monoclinic Ga₂O₃, Ba_Ga center, tetrahedral Ga site, -1 charge state, free-carrier scattering neglected, directionally averaged / r2SCAN + T-matrix and Boltzmann transport (remark: this method missed its lab check on dopants that give free carriers; the defect's scattering is probably a little low) / lattice thermal conductivity at 300 K (1e17 defects/cm³): 18.7 W/(m K) / lattice thermal conductivity at 300 K (1e18 defects/cm³): 18.4 W/(m K) / lattice thermal conductivity at 300 K (1e19 defects/cm³): 16.6 W/(m K) / lattice thermal conductivity at 300 K (1e20 defects/cm³): 10.9 W/(m K) / lattice thermal conductivity at 300 K (1e21 defects/cm³): 4.64 W/(m K)
amorphous In-Zn oxide (In:Zn = 1:5), O atom (bonded to 1 In and 2 Zn at 1.90 to 2.09 Å), defect-free, quenched sample 3 / HSE06 on r2SCAN geometries (remark: such values missed their lab check; a learned potential made the glass) / quadrupole coupling C_Q of ¹⁷O: 2.68 MHz
Si2Cl6 adsorbed on hydroxylated monoclinic HfO2(-111), with 2.3 terminal OH, 2.3 bridging OH and 2.3 H2O per nm², coverage 0.76 per nm², intact / r2SCAN+rVV10 (remark: at best metastable, as a reacted form is lower in r2SCAN+rVV10; a bond of the surface opens) / shortest bond from adsorbate Cl to surface Hf: 2.64 Å / shortest bond from adsorbate Si to surface O: 1.75 Å / shortest hydrogen bond (O-H···Cl, from the surface's H to the acceptor): 2.03 Å / largest change in Si-Cl bond length on adsorption: 0.295 Å / largest change in Si-Si bond length on adsorption: 0.066 Å
TiO₂ (anatase, 16 f.u.) with Ti partially replaced by 1 Y and 1 P, unstressed, most stable arrangement identified, Pm space group / r2SCAN+rVV10 (remark: not checked against measurements) / share of O in the valence band edge: 0.96 / share of Ti in the conduction band edge: 0.97
hydroxylated (0001) surface of α-Al₂O₃ at a bridging OH coverage of 15.3 nm⁻², gain peak (mostly the antisymmetric deformation of CH3 bonded to C) in the infrared difference spectrum (after less before, reacting groups only, field normal to the surface, 20 cm-1 line width) of the step O-H* + Ru(EtCp)2 → O-Ru(EtCp)* + EtCpH, 1.4 nm² supercell / r2SCAN+rVV10 (remark: such values missed their lab check in r2SCAN+rVV10; the product may have lower forms) / harmonic wavenumber: 1493 cm-1
perovskite SrZrO3 with 1 Sc for Zr and 1 Ta for Zr in 8 formula units, lowest arrangement found, stress-free, space group P-1 / r2SCAN+rVV10 (remark: not checked against measurements) / mean bond length of Sr: 2.679 Å / shortest bond of Sr: 2.495 Å / effective coordination number of Sr: 8 / largest displacement of Sr from its ideal site: 0.21 Å / mean bond length of Zr: 2.093 Å / shortest bond of Zr: 2.069 Å
Ru in P6₃/mmc, hexagonal, ordered alloy with P substituting for 1 of 16 Ru atoms, neutral Ru15P cell of symmetry Pm, in tension along [0001], other stresses relaxed / r²SCAN (remark: run without spin, though a magnetic state lies lower at the highest stress; the cell distorts with no load, and only one orientation of that was followed) / distance between the Ru-Ru neighbours that the load stretches most (at 0% tensile strain): 2.757 Å / distance between the Ru-Ru neighbours that the load stretches most (at 1% tensile strain): 2.787 Å / distance between the Ru-Ru neighbours that the load stretches most (at 2.5% tensile strain): 2.832 Å / distance between the Ru-Ru neighbours that the load stretches most (at 5% tensile strain): 2.911 Å / distance between the Ru-Ru neighbours that the load stretches most (at 7.5% tensile strain): 2.995 Å / distance between the Ru-Ru neighbours that the load stretches most (at 8.8% tensile strain): 3.042 Å
hydroxylated bixbyite In2O3(111), with 3.4 bridging OH per nm², reaction O-H* + SiMe3(NMe2) → O-SiMe3* + HNMe2 (first ligand exchange), 1.78 nm² cell / HSE06-D3(BJ)//r2SCAN+rVV10 (remark: r2SCAN+rVV10 missed its lab check on barriers; a lower path may exist; the saddle may be that of another motion) / activation barrier (largest rise from a minimum to a saddle): 0.83 eV / transition-state energy (relative to the separated reactants): -0.23 eV / reverse barrier (largest rise from a minimum to a saddle): 0.72 eV